Within optB88-vdW, the (110) HfZr5Ru4 surface [P4/mmm, #123] (d_slab = 4.6 Å) (remark: doubtful) is found to have a mean density of states in a window of roughly ±0.2 eV centred on EF of 0.876 states/eV per atom. Within r²SCAN, the (110) YScAgCu surface [F-43m, #216] (d_slab = 7.2 Å) is found to have a mean density of states in a window of roughly ±0.2 eV centred on EF of 0.936 states/eV per atom. Within vdW-DF3-opt1, the (100) BaCuAlSi2 surface [I-4m2, #119] (d_slab = 8.7 Å) is found to have a mean density of states in a window of roughly ±0.2 eV centred on EF of 0.344 states/eV per atom. the (111) CrIr3 surface [Pm-3m, #221] (d_slab = 6.5 Å) was studied in HISS, where its mean density of states in a window of roughly ±0.2 eV centred on EF equals 0.505 states/eV per atom and its maximum local spin moment equals 3.562 μ_B. the (10-10) MoPd2Au2 surface [P-3m1, #164] (d_slab = 7.2 Å) was studied in r²SCAN+SOC, where its mean density of states in a window of roughly ±0.2 eV centred on EF equals 0.723 states/eV per atom. Within PBEsol, the (100) Ta4Ir surface [I4/m, #87] (d_slab = 10.7 Å) is found to have a mean density of states in a window of roughly ±0.2 eV centred on EF of 0.933 states/eV per atom. Within PBEsol, AlB2-type ScZn2 is found to have a mean density of states in a window of roughly ±0.2 eV centred on EF of 0.711 states/eV per atom, a mean Fermi velocity ⟨vF⟩ of 4.669 10⁵ m/s, a polycrystalline shear modulus in the Voigt-Reuss-Hill approximation of 57.12 GPa, an E_Hill of 140.6 GPa, a c11 of 194.0 GPa and a c12 of 49.18 GPa. Within HSE06, the (10-10) In2GaAs2Sb surface [P-3m1, #164] (d_slab = 3.4 Å) is found to have a mean density of states in a window of roughly ±0.2 eV centred on EF of 0.447 states/eV per atom. the (110) BaRu2O8 surface [C2/m, #12] (d_slab = 9.4 Å) was studied in LDA, where its mean density of states in a window of roughly ±0.2 eV centred on EF equals 0.847 states/eV per atom, its near-EF spin polarization equals 54.14 % and its maximum local spin moment equals 0.523 μ_B. TiTaW2 [Imm2, #44] was studied in LDA, where its mean density of states in a window of roughly ±0.2 eV centred on EF equals 0.926 states/eV per atom and its mean Fermi velocity ⟨vF⟩ equals 4.162 10⁵ m/s. AgTlO2 [R-3m, #166] was studied in LDA, where its mean density of states in a window of roughly ±0.2 eV centred on EF equals 0.252 states/eV per atom and its mean Fermi velocity ⟨vF⟩ equals 2.439 10⁵ m/s. Within PBEsol, a (001) thin film of chromium tetraphosphide (ca. 11 Å thick, outermost phosphorus exchanged for arsenic) is found to have a mean density of states in a window of roughly ±0.2 eV centred on EF of 0.300 states/eV per atom, a near-EF spin polarization of -0.36 % and a maximum local spin moment of 1.397 μ_B.